Simulation summary

When V_{K}⁰ in As1 K1 S3 [P2₁] (30-site supercell, all Δμ = 0 relative to the elemental phases) is calculated with DFT-HSE06 (remark: doubtful: it includes the strain energy of another functional's geometry), the defect formation energy is 3.92 eV.
We ran MS-PBEl on B6 Y1 [Pm-3m] and found that its density of states within about 0.4 eV of the Fermi energy is 0.119 states/eV per atom.
When Al2 In3 P3 Sb2(11-20) [R3m] (film thickness 6.3 Å) is calculated with DFT-HSE06, the EA is 4.48 eV.
We ran MS-B86bl on Ni2 P1 Si1 Y1(100) [I4mm] (film thickness 3.9 Å) (remark: doubtful: it includes the strain energy of another functional's geometry) and found that its surface energy per unit area is 1.66 J/m2.